HISS run on oxygen vacancy complexed with chlorine in the vicinity of the interface of amorphous Al2O3 with bixbyite-type In2O3(001), 4.7 Å into the bixbyite In2O3 from interface 1 (remark: one site in one model; shallow levels aren't counted) finished: stable charge across the gap of bixbyite In2O3 = 1 e